Within r2SCAN meta-GGA, neutral Pt_{i} in rhombohedral CoIrLa6Pt2 (R3, #146) (periodic cell with 30 atoms) is found to have a maximum atomic displacement in the host lattice of 0.630 Å.
Neutral As_{i} in monoclinic Al5As6Ga (P2, #3) (periodic cell with 24 atoms) was studied in r2SCAN meta-GGA, where its maximum atomic displacement in the host lattice equals 0.999 Å.